Simulation summary

YScPd4Sn2 (space group R-3m) / r²SCAN / width of hyperbolic range 0.00 eV / mean interband ε2 from 800 to 2500 nm 27
Ca2In8Pt (space group P4/mmm, no. 123) / r²SCAN / resistivity times mean free path along worst axis 20.8 ×10⁻¹⁶ Ω m²
Br6CsScSr (space group P-31c, no. 163) / r2SCAN+rVV10 / field gradient Vzz (Br) 11.4 ×10²¹ V/m² / field gradient's asymmetry (Br) 0.48 / quadrupole coupling size (Br) 84.8 MHz / highest NQR line (Br) 44.0 MHz
Br2GdO2Sb (space group P4mm, no. 99) / r2SCAN+rVV10 / calculated band gap 1.9 eV
CuNi2Se4 (space group Cmmm, no. 65) / r²SCAN / largest spin moment within a sphere 0.35 μB / best other order less best altermagnet -8.5 meV per magnetic atom
BaSr2(BO3)2 (space group C2/m) / r²SCAN / elastic constant (C44) 18.6 GPa / elastic constant (C55) 49.0 GPa / elastic constant (C66) 24.2 GPa / elastic constant (C15) 38.1 GPa / elastic constant (C25) 5.9 GPa / elastic constant (C35) 6.0 GPa
Au4Ca3In4 (space group Immm, no. 71) / r²SCAN / plasma frequency 4.26 eV / rms Fermi velocity 6.11 ×10⁵ m/s / resistivity times mean free path 18.6 ×10⁻¹⁶ Ω m² / lowest plasma frequency 3.73 eV / highest plasma frequency 4.60 eV / resistivity times mean free path along best axis 16.6 ×10⁻¹⁶ Ω m²
Br6KLaNa2 (space group R3, no. 146) / r2SCAN+rVV10 / hole mass (in the ab plane) 17 m_e / hole mass (along c) 17 m_e
Cu3O12Pt4Y (space group Im-3, no. 204) / r2SCAN+U / calculated band gap 0.0 eV
AuBiSe2Y4 (space group P2/m, no. 10) / r2SCAN+rVV10 / plasma frequency 2.72 eV / rms Fermi velocity 3.90 ×10⁵ m/s / resistivity times mean free path 27.3 ×10⁻¹⁶ Ω m² / lowest plasma frequency 2.31 eV / highest plasma frequency 3.02 eV / resistivity times mean free path along best axis 22.6 ×10⁻¹⁶ Ω m²
PtSbSe (space group P2_13, no. 198) / r²SCAN / wavelength (dip in reflectance) 720 nm / reflectance (dip in reflectance) 34 %
AgCl6PuTl2 (space group P2_1/c, no. 14) / r2SCAN+U / magnetisation 0.20 T
Ag2F8NaSn (space group P2/m, no. 10) / r2SCAN+rVV10 / Curie Weiss temperature 237 K
Ag2AuMg3 (space group P4/mmm, no. 123) / r²SCAN / shear modulus 33.8 GPa / Young's modulus 88.5 GPa / Poisson ratio 0.31 / density 7.53 g/cm³ / hydrostatic bulk modulus 76.8 GPa / universal anisotropy index 2.1
AgC2Li (space group P-6m2, no. 187) / r²SCAN / shear modulus 19.3 GPa / Young's modulus 50.6 GPa / Poisson ratio 0.31 / density 3.52 g/cm³ / hydrostatic bulk modulus 27.5 GPa / universal anisotropy index 27
Nb3Mo7 (space group C2/m) / r²SCAN / volume 16 Å³ per atom